| crystal | symmetry | functional | remark | energy of mixing ΔE$_{mix}$ (reference states: BaPdTe and BaPtTe, both in space group I41md) [meV per atom] |
|---|---|---|---|---|
| Ba$_2$PdPtTe$_2$ | Pc | LDA | doubtful: it includes the strain energy of another functional's geometry | 0.508 |